Calculated properties

crystal	system	functional	remark	ΔG(lower → upper point) at T = 25 °C using the barrier-determining pair from ωB97M-V [kJ/mol]
aqueous Si-F bond breaking on post-halogen-etch Si (Si(SiH3)3-F cluster) with NH3 as the attacking species	plus 3 explicit H2O, etchant conc. 1 M, proceeding associatively	B3LYP-D4/C-PCM	this method missed its lab check	75.3
wet-etch step in which HF in water breaks the Si-Cl bond of Si(OH)3-Cl	direct reaction in 1 M etchant without forming an adduct, 3 extra explicit solvent waters	B3LYP-D4/C-PCM	this method missed its lab check	50.4
the aqueous cleavage of the Si-O bond of Si(OH)2F-OSiH3 (a cluster model of SiO2) by OH⁻ with N(CH3)4⁺	3 further explicit waters, etchant at 1 mol/L, its parts already together, associative path	B3LYP-D4/C-PCM	this method missed its lab check	66.0
aqueous Si-N scission with F⁻ as the etching species (Si(OH)3-NHBH2 cluster for SiBN)	plus 3 explicit H2O, etchant conc. 1 M, proceeding associatively	B3LYP-D4/C-PCM	this method missed its lab check; ωB97M-V's Si-N barriers are far below those from measured etch rates	109.5
the aqueous oxidation of the Si-Si bond of SiH2(SiH3)-SiH3 (a cluster model of silicon) by H2O2 with HF	3 further explicit waters, etchant at 1 mol/L, its parts already together, one-step oxidation	B3LYP-D4/C-PCM	this method missed its lab check	120.6
Ge–O bond rupture in GeH3-OH on reaction with HCl in aqueous medium	explicit solvation by 3 extra waters, 1 molar etchant in preassociated form, associative channel	B3LYP-D4/C-PCM	this method missed its lab check	24.9
the aqueous cleavage of the Si-B bond of SiH2(OH)-BH3⁻ (a cluster model of boron-doped silicon) by F⁻	3 further explicit waters, etchant at 1 mol/L, direct path with no adduct	B3LYP-D4/C-PCM	this method missed its lab check; continuum solvation is poor at so high a charge	144.1
aqueous cleavage of the In-O bond of In(OH)2(H2O)-OGa(OH)2(H2O) (a cluster model of an oxide of In, Ga, Zn or Sn, such as IGZO or ITO) by HF2⁻	3 additional explicit water molecules, 1 M etchant, pathway in which the metal first binds the incoming group	B3LYP-D4/C-PCM	this method missed its lab check; the metal has fewer neighbors than in many solids, so may react far more easily than its film; the metal may hold too few waters; ωB97M-V's barriers on metals are below measured ones; forms with a further bridge, which can be much lower, were left out	39.5